Crystal  Symmetry  System  Functional  Remark  Result
α-Al2O3  R-3c  F_{O}-N_{O}  PBE0  F_O–N_O(+4) may not be converged; the host may rearrange around F_O–N_O(+4)  trap level Et − Ev (4+/3+) 0.97 eV
double perovskite Sr2CaIrO6  -  (10-1) slab, outermost layer O, subsurface O and O  r2SCAN  -  occupied surface-state energy relative to the VBM 0.17 eV; half the trace of the surface stress tensor (tensile positive) 0.2 N/m
pyrite-type PtP2  -  v_{P}  r²SCAN with HSE06 band edges  -  ZPL (h⁺ capture at q = -1) 0.89 eV; Franck–Condon relaxation energy on hole trapping by the -1 charge state 0.04 eV; luminescence band maximum for radiative capture of a hole by the defect with charge -1 0.85 eV; photoluminescence linewidth at 300 K for recombination of a valence-band hole with the defect in charge state -1 0.11 eV
Sr6Bi3O2  I4/mmm  neutral v_{Bi}, site 4e at 0 0 0.18, Bi-rich  r²SCAN+rVV10  -  E_f (unrelaxed) 1.84 eV